Q: What does r2SCAN+rVV10 shifted to the HSE06 gap give for AgC$_{2}$N$_{2}$H$_{4}$S in P$\bar{1}$?
A: The direct-transition absorption onset at α = 1 × 10⁴ cm⁻¹ is 4.43 eV, the calculated onset–gap separation (E$_{onset}$ − E$_{gap}$) is 0.12 eV, the direct-transition absorption onset at α = 10 × 10⁴ cm⁻¹ is 4.85 eV, the absorption coefficient at 589 nm from direct transitions is 0.00 per μm and the η$_{max}$ of an ideal 0.5 μm thick solar cell (direct transitions only) is 0.0 %.

Q: What does r²SCAN give for SrFeGe in P4/nmm?
A: The N(E$_{F}$) is 0.047 per eV per atom.